Simulation summary

Sc2RuGe2 in C2/m by DFT-r2SCAN -> optical absorption per unit volume of a small spherical particle in water between 400 and 700 nm 13 μm²/μm³, optical absorption per unit volume of a small spherical particle in water between 700 and 1350 nm 5.2 μm²/μm³
Mg2CoGe in P63/mmc by DFT-r2SCAN -> optical absorption per unit volume of a small spherical particle in water between 400 and 700 nm 14 μm²/μm³, optical absorption per unit volume of a small spherical particle in water between 700 and 1350 nm 4.3 μm²/μm³
CuAsSe in P-3m1 by DFT-r2SCAN -> optical absorption per unit volume of a small spherical particle in water between 400 and 700 nm 17 μm²/μm³, optical absorption per unit volume of a small spherical particle in water between 700 and 1350 nm 11 μm²/μm³
CaLa3Co in Pm-3m by DFT-r2SCAN -> optical absorption per unit volume of a small spherical particle in water between 400 and 700 nm 20 μm²/μm³, optical absorption per unit volume of a small spherical particle in water between 700 and 1350 nm 6.8 μm²/μm³
La2Pd6Si3 in P-62m by DFT-r2SCAN -> optical absorption per unit volume of a small spherical particle in water between 400 and 700 nm 16 μm²/μm³, optical absorption per unit volume of a small spherical particle in water between 700 and 1350 nm 5.1 μm²/μm³
Y5Rh2Au2 in Cmce by DFT-r2SCAN -> optical absorption per unit volume of a small spherical particle in water between 400 and 700 nm 18 μm²/μm³, optical absorption per unit volume of a small spherical particle in water between 700 and 1350 nm 5.3 μm²/μm³
Ba2IrPdGe in P4/nmm by DFT-r2SCAN -> optical absorption per unit volume of a small spherical particle in water between 400 and 700 nm 17 μm²/μm³, optical absorption per unit volume of a small spherical particle in water between 700 and 1350 nm 7.2 μm²/μm³
RuPdPt2 in P4/mmm by DFT-r2SCAN -> optical absorption per unit volume of a small spherical particle in water between 400 and 700 nm 8.6 μm²/μm³, optical absorption per unit volume of a small spherical particle in water between 700 and 1350 nm 1.7 μm²/μm³
CaYPd4Ge2 in P-6m2 by DFT-r2SCAN -> optical absorption per unit volume of a small spherical particle in water between 400 and 700 nm 28 μm²/μm³, optical absorption per unit volume of a small spherical particle in water between 700 and 1350 nm 7.8 μm²/μm³
Mg4Ag5Al in P4/mmm by DFT-r2SCAN -> optical absorption per unit volume of a small spherical particle in water between 400 and 700 nm 11 μm²/μm³, optical absorption per unit volume of a small spherical particle in water between 700 and 1350 nm 4.4 μm²/μm³
Mg2MnTaN4 in P2/m by DFT-r2SCAN -> optical absorption per unit volume of a small spherical particle in water between 400 and 700 nm 6.6 μm²/μm³, optical absorption per unit volume of a small spherical particle in water between 700 and 1350 nm 4.0 μm²/μm³
Y3Rh4In in P4/mmm by DFT-r2SCAN -> optical absorption per unit volume of a small spherical particle in water between 400 and 700 nm 20 μm²/μm³, optical absorption per unit volume of a small spherical particle in water between 700 and 1350 nm 6.3 μm²/μm³
Zn5In in P4/mmm by DFT-r2SCAN -> optical absorption per unit volume of a small spherical particle in water between 400 and 700 nm 4.9 μm²/μm³, optical absorption per unit volume of a small spherical particle in water between 700 and 1350 nm 0.59 μm²/μm³
La7Bi in Fm-3m by DFT-r2SCAN -> optical absorption per unit volume of a small spherical particle in water between 400 and 700 nm 18 μm²/μm³, optical absorption per unit volume of a small spherical particle in water between 700 and 1350 nm 3.1 μm²/μm³
Ca2MgIr3Si4 in P-4m2 by DFT-r2SCAN -> optical absorption per unit volume of a small spherical particle in water between 400 and 700 nm 27 μm²/μm³, optical absorption per unit volume of a small spherical particle in water between 700 and 1350 nm 4.4 μm²/μm³
ScZr2Ir3 in P4/mmm by DFT-r2SCAN -> optical absorption per unit volume of a small spherical particle in water between 400 and 700 nm 17 μm²/μm³, optical absorption per unit volume of a small spherical particle in water between 700 and 1350 nm 4.8 μm²/μm³